The (10-14) facet of rhombohedral ordered Mg0.5Cd0.5Se0.5S0.5 (R3m, #160) (outermost layer Cd, subsurface Se and, on the other side, outermost layer Mg, subsurface S) was studied in r2SCAN+rVV10, where its mean surface energy equals 0.78 J/m² and its mean tensile surface stress averaged over directions equals 0.7 N/m. Within r²SCAN, the (110) surface of Cu2InAlSe4 (I-4) (ending in Se over CuAl and, on the other side, ending in CuInSe2 over Se) is found to have a mean surface energy of 0.44 J/m² and a mean tensile surface stress averaged over directions of 0.4 N/m. The (010) surface of Zr5Pd9P7 (Amm2) (ending in half a plane of Zr over Pd and, on the other side, ending in half a plane of Zr over P) was studied in r²SCAN, where its mean surface energy equals 1.62 J/m² and its mean tensile surface stress averaged over directions equals 1.5 N/m. The (103) facet of tetragonal Co2O(PO4) (I41/amd, #141) (outermost layer O, subsurface Co and O and, on the other side, outermost layer O, subsurface O) was studied in r²SCAN, where its mean surface energy equals 1.11 J/m² and its mean tensile surface stress averaged over directions equals 1.8 N/m. Within r²SCAN, the (001) facet of tetragonal La2RuRh3As4 (P-4m2, #115) (outermost layer La, subsurface Rh and, on the other side, outermost layer As, subsurface RuRh) is found to have a mean surface energy of 1.42 J/m² and a mean tensile surface stress averaged over directions of 0.7 N/m. Within r²SCAN, the (011) facet of orthorhombic MoMn2B4 (Immm, #71) (outermost layer Mn, subsurface B and, on the other side, outermost layer Mo, subsurface Mn) is found to have a mean surface energy of 2.88 J/m² and a mean tensile surface stress averaged over directions of 0.7 N/m. Within r²SCAN, the (11-20) facet of hexagonal YbPdPb (P-62m, #189) (outermost layer 2 Pb, subsurface 3 Pd and, on the other side, outermost layer Pb, subsurface 2 Yb) is found to have a mean surface energy of 1.05 J/m² and a mean tensile surface stress averaged over directions of 0.8 N/m. Within r²SCAN, the (10-11) facet of rhombohedral Ti2CO (R3m, #160) (outermost layer Ti, subsurface O and, on the other side, outermost layer Ti, subsurface C) is found to have a mean surface energy of 2.43 J/m² and a mean tensile surface stress averaged over directions of 1.5 N/m. The (001) facet of double perovskite Sr2MgMoO6 (I4/m, #87) (outermost layer MgMoO4, subsurface Sr2O2 and, on the other side, outermost layer Sr2O2, subsurface MgMoO4) was studied in r²SCAN, where its mean surface energy equals 1.24 J/m², its filled surface states above valence top equals 0.77 eV and its mean tensile surface stress averaged over directions equals 1.8 N/m. Within r²SCAN, the (001) facet of orthorhombic Ti4SiN2 (Cmcm, #63) (outermost layer TiSi, subsurface Ti and, on the other side, outermost layer Ti, subsurface N) is found to have a mean surface energy of 2.28 J/m² and a mean tensile surface stress averaged over directions of 3.3 N/m. Within r²SCAN, the (20-21) surface of LuCuS2 (P3m1) (ending in S over Lu and, on the other side, ending in S over Cu) is found to have a mean surface energy of 0.65 J/m² and a mean tensile surface stress averaged over directions of 0.2 N/m. The (100) facet of cubic Pa3Sb4 (I-43d, #220) (outermost layer half a plane of Sb, subsurface Pa and, on the other side, outermost layer half a plane of Sb, subsurface 2 Pa) was studied in r2SCAN+rVV10, where its mean surface energy equals 1.14 J/m² and its mean tensile surface stress averaged over directions equals 0.3 N/m. The (101) facet of tetragonal Ba3ZrRuO7 (I4mm, #107) (outermost layer half a plane of Ba, subsurface O and RuO and, on the other side, outermost layer half a plane of Ba, subsurface O, Ba and O) was studied in r²SCAN, where its mean surface energy equals 1.04 J/m² and its mean tensile surface stress averaged over directions equals 1.2 N/m. The (110) facet of anti-Th3P4-type Tb4Bi3 (outermost layer half a plane of Bi, subsurface Tb) was studied in r2SCAN+rVV10, where its mean surface energy equals 1.09 J/m² and its mean tensile surface stress averaged over directions equals 0.6 N/m. The (101) facet of tetragonal La6FeCoIn2 (I4mm, #107) (outermost layer Co, subsurface La3In and Fe and, on the other side, outermost layer La3In, subsurface Fe) was studied in r²SCAN, where its mean surface energy equals 0.82 J/m² and its mean tensile surface stress averaged over directions equals 0.2 N/m. The (0001) facet of hexagonal Hf2Co12P7 (P-6, #174) (outermost layer HfCo6P4, subsurface HfCo6P3 and, on the other side, outermost layer HfCo6P3, subsurface HfCo6P4) was studied in r²SCAN, where its mean surface energy equals 2.41 J/m² and its mean tensile surface stress averaged over directions equals 2.0 N/m. Within r²SCAN, the (110) facet of tetragonal La5Ru2Sn (I4/mcm, #140) (outermost layer 2 La, subsurface La2Sn2 and, on the other side, outermost layer Ru, subsurface La4Ru2) is found to have a mean surface energy of 0.89 J/m² and a mean tensile surface stress averaged over directions of 0.1 N/m. The (111) facet of cubic ZrCu2Zn (Fm-3m, #225) (outermost layer Cu, subsurface Zn and, on the other side, outermost layer Zr, subsurface Cu) was studied in r²SCAN, where its mean surface energy equals 1.94 J/m² and its mean tensile surface stress averaged over directions equals 3.1 N/m. Within r²SCAN, the (211) facet of pyrochlore Dy2Sn2O7 (outermost layer half a plane of DySnO, subsurface O) is found to have a mean surface energy of 1.97 J/m² and a mean tensile surface stress averaged over directions of 0.7 N/m. The (101) facet of tetragonal YRu4Sn6 (I-42m, #121) (outermost layer half a plane of Sn, subsurface YSn and, on the other side, outermost layer half a plane of Sn, subsurface Ru) was studied in r²SCAN, where its mean surface energy equals 1.53 J/m² and its mean tensile surface stress averaged over directions equals 0.5 N/m. Within r²SCAN, the (10-1) facet of monoclinic CuCo3(PO4)4 (Pm, #6) (outermost layer 2 O, subsurface O and Co) is found to have a mean surface energy of 0.44 J/m² and a mean tensile surface stress averaged over directions of 0.0 N/m. The (110) facet of Cr3Si-type Nb3Al (outermost layer Al, subsurface Nb and, on the other side, outermost layer Nb, subsurface Nb and Nb) was studied in r²SCAN, where its mean surface energy equals 2.30 J/m² and its mean tensile surface stress averaged over directions equals 2.3 N/m. The (0001) facet of hexagonal ZnTi3N2 (P63/mmc, #194) (outermost layer Zn, subsurface Ti and, on the other side, outermost layer Ti, subsurface N) was studied in r²SCAN, where its mean surface energy equals 1.92 J/m² and its mean tensile surface stress averaged over directions equals 1.2 N/m. The (101) facet of tetragonal Hf2Pd (I4/mmm, #139) (outermost layer Pd, subsurface Hf and, on the other side, outermost layer Hf, subsurface Hf) was studied in r²SCAN, where its mean surface energy equals 2.15 J/m² and its mean tensile surface stress averaged over directions equals 1.6 N/m.